We ran r2SCAN+rVV10 on the reaction HfCp2Me2 → HfC11H13* + CH3* (HfCp2Me2 = bis(cyclopentadienyl)dimethylhafnium) at a full inhibitor layer of butanethiol (bound by BuSH → C4H9S* + ½ H2; 6.1 per nm²), less one molecule per cell, on bare Cu(111) (1.48 nm² cell) (remark: not checked against measurements; a surface atom is drawn up, over an unknown barrier; from a constrained structure, not a true saddle; the inhibitors move aside, over an unknown barrier) and found that its transition-state energy (relative to the separated reactants) is 4.89 eV, its activation barrier (from the adsorbed state) is 5.52 eV and its shift of the transition-state energy by the inhibitor (inhibited less uninhibited surface, each at its best site) is 5.22 eV.